We ran PBEsol + Boltzmann transport with a constant mean free path on InCu2Lu2 in P4/mbm, tetragonal (relaxed using the r2SCAN functional) (remark: not checked against measurements) and found that its transverse orbital magnetoresistance Δρ/ρ (averaged over three axes, with field times mean free path at 100 T nm) is 3.4 %, its transverse orbital magnetoresistance Δρ/ρ (averaged over three axes, with field times mean free path at 1000 T nm) is 50 %, its longitudinal orbital magnetoresistance Δρ/ρ (averaged over three axes, with field times mean free path at 100 T nm) is 1.3 % and its longitudinal orbital magnetoresistance Δρ/ρ (averaged over three axes, with field times mean free path at 1000 T nm) is 18 %. When an O atom (bonded to 1 In, 1 Ga and 2 Zn; 3.98 Å from the defect) at interstitial H (charge +1; as a hydroxyl; nearest metals Zn at 2.3 Å, Ga at 2.4 Å, Zn at 2.8 Å, Zn at 2.9 Å and Zn at 3.1 Å) in InGaZnO4 in a low-density amorphous state at 5.53 g/cm³ is calculated with LAK on r2SCAN geometries (remark: such values missed their lab check; a learned potential made the glass; the sign means little, as η is near 1), the quadrupole coupling C_Q of ¹⁷O is -2.34 MHz. We ran rev-vdW-DF2 on Rh_n (n = 4) on bare rutile-phase TiO2(110) (lowest-energy isomer identified, without surface reaction) (remark: the same calculation in r2SCAN+rVV10 missed its lab check; depends on the slab's thickness) and found that its binding energy per atom against isolated adatoms (positive if bound) is 1.12 eV, its energy to detach one atom as an isolated adatom is 1.94 eV, its energy per atom relative to the bulk metal is 2.15 eV, its binding energy per atom against free atoms (positive if bound) is 3.96 eV and its energy to split into adsorbed clusters of 2 and 2 atoms is 1.65 eV. When oxygen vacancy near the a-HfO2/a-InGaZn4O7 interface (0.2 Å into the amorphous HfO2 from interface 1, total charge 0, reaction: the O vacancy + H2 → 2 H on its cations) is calculated with r2SCAN + harmonic transition-state theory (remark: one path at one site in one model; more than one step, with one saddle converged; only H's modes are counted; no tunnelling; not checked against measurements), the kinetic isotope effect on the forward rate, hydrogen over deuterium (at 125 °C) is 1.4, the kinetic isotope effect on the forward rate, hydrogen over deuterium (at 400 °C) is 1.5, the kinetic isotope effect on the reverse rate, hydrogen over deuterium (at 125 °C) is 0.7 and the kinetic isotope effect on the reverse rate, hydrogen over deuterium (at 400 °C) is 0.9. We ran r2SCAN + spin-orbit coupling on BiPd in P63/mmc, hexagonal (remark: not checked against measurements) and found that its product ρλ of resistivity and mean free path (constant mean free path, along a) is 11.7 ×10⁻¹⁶ Ω m², its product ρλ of resistivity and mean free path (constant mean free path, along c) is 14.4 ×10⁻¹⁶ Ω m² and its product ρλ of resistivity and mean free path (constant mean free path, averaged over directions) is 12.5 ×10⁻¹⁶ Ω m². We ran ωB97M-V/C-PCM//B3LYP-D4 with no outer waters on the complexation equilibrium [Mn(H2O)6]²⁺ + Cl⁻ ⇌ [MnCl(H2O)5]⁺ + H2O in water (remark: the same calculation in ωB97M-V/SMD missed its lab check) and found that its log10 of the binding constant at 25 °C is 7.4. When the etch step (*Ge)SiF3 + *Ge-F → *Ge + *Ge + SiF4(g) (SiF4 leaving, with a neighbour's F; once the site has reacted with 2 F2; Ge in place of three of the site's Si neighbours) on Si(100)-(2×1), with one F on each dimer atom (1.18 nm² cell) is calculated with r2SCAN+rVV10, the zero-point correction to the activation barrier is -0.01 eV and the zero-point correction to the reaction energy (to the separated products) is -0.02 eV. When the etch step (*NH)3SiF + H(g) → (*NH)2SiF• + *NH2 (H• breaking the Si-N back bond, from the N side; NH in place of three of the site's O neighbours) on hydroxylated low-cristobalite SiO2(101) with 4.9 non-geminal silanols per nm² (periodic surface cell, 1.63 nm² in area) is calculated with rev-vdW-DF2//r2SCAN+rVV10 (remark: r2SCAN+rVV10 missed its lab check on barriers; semilocal DFT tends to lower or remove radicals' barriers; the saddle covers only part of the step), the activation barrier (from the adsorbed state) is 0.55 eV, the transition-state energy (relative to the separated reactants) is 0.49 eV, the reverse barrier (from an intermediate) is 0.50 eV and the overall barrier (largest rise from any state to a later one) is 0.55 eV. When the gas-phase protolysis WH2Cp2 + HCOOH → WH(HCOO)Cp2 + H2 is calculated with r2SCAN-D4//ωB97X-D3(BJ) (remark: the same calculation in ωB97M-V missed its lab check on transition metals' reaction enthalpies), the reaction enthalpy at 298 K is -31.0 kJ/mol. We ran HSE06 (partly with r2SCAN force constants) + T-matrix and Boltzmann transport on Sr replacing Si in zinc blende silicon carbide (+2 charge state with 2 unpaired e⁻, excluding scattering by free carriers) (remark: the same calculation in r2SCAN missed its lab check on dopants that give free carriers; the defect's scattering is probably a little low; leaves out scattering by the defect's spin or reorientation; may not be converged in the phonon mesh; from a small supercell, whose images affect the defect strongly) and found that its threshold defect concentration (lowering the lattice thermal conductivity at 300 K by 10%) is 2.2e+18 cm⁻³ and its threshold defect concentration (lowering the lattice thermal conductivity at 300 K by 50%) is 3.8e+19 cm⁻³. We ran PBE0-D3(BJ)/SMD//B3LYP-D4 on the breaking of the Si-N bond by F⁻(aq) in silicon nitride modeled as the cluster Si(NH2)3-NHSiF3 (3 extra explicit H2O, [etchant] = 1 M, associative pathway) (remark: this method missed its lab check; ωB97M-V's Si-N barriers are far below those from measured etch rates) and found that its Gibbs energy barrier at 25 °C (largest rise from the reactants or any minimum reached first) is 76.8 kJ/mol and its log10 of the Eyring rate per bond in s⁻¹ (25 °C, 1 mol/L of etchant) is -0.7. We ran DFT-HSE06 on interstitial F in rhombohedral antimony telluride in R-3m, rhombohedral and found that its distance from the F atom to its nearest neighbour, Sb (charge -1) is 2.03 Å.